First-principles data

Within r2SCAN ΔSCF on r2SCAN+rVV10 geometries, a surface Zr atom (bonded to 6 O, and to N of the adsorbate; 1.3 Å below the adsorbate-free surface's top heavy atom) beside the adsorbed product of the step O-H* + O-Hf(NEtMe)3* → (O)2Hf(NEtMe)2* + HNEtMe (earlier: Hf(NEtMe)4 binds at O-H and loses NEtMe as HNEtMe) on hydroxylated m-ZrO2(-111) slab with 4.5 bridge-bonded OH per nm² of surface (0.75 nm⁻² coverage) (remark: its lab check passed, but had no case like this; the product may have lower forms; less sure for a transition metal in a compound) is found to have a ΔBE(Zr 3d5/2) vs. the substrate peak of -0.11 eV, a Zr 3d5/2 BE shift from the substrate line (initial-state part only) of -0.08 eV and a final-state component of the Zr 3d5/2 CLS (referenced to the substrate line) of -0.03 eV.
Within PBEsol ΔSCF on r2SCAN+rVV10 geometries, a Zr atom (in C6H18N3Zr; bonded to 3 N, and to 2 O of the surface) of the adsorbed product of the step O-H* + Zr(NMe2)4 → O-Zr(NMe2)3* + HNMe2 on hydroxylated wurtzite ZnO(10-10), with 3.0 terminal OH, 3.0 bridging OH and 3.0 H2O per nm² (coverage 0.75 per nm²) (remark: not checked against measurements; the product may have lower forms; less sure for a transition metal in a compound) is found to have a zirconium 3d5/2 core-level binding energy shift relative to Zr with 4 N neighbours in gaseous Zr(NMe2)4 of -0.22 eV.
Within PBEsol ΔSCF on r2SCAN+rVV10 geometries, a Zr atom (in C9H17N2Zr; bonded to 2 N and 5 C, and to Ge of the surface) of the adsorbed product of the step ZrCp(NMe2)3 → Zr(C5H5)(NMe2)2* + NMe2* on bare (100)-oriented germanium surface with asymmetric dimers in a primitive (2×2) pattern (0.78 nm⁻² coverage) (remark: not checked against measurements; the product may have lower forms; less sure, as electrons probably drifted into a level that the hole pulls down; less sure for a transition metal in a compound) is found to have a Zr 3d5/2 BE shift relative to Zr with 3 N and 5 C neighbors in free ZrCp(NMe2)3 molecules of 0.03 eV.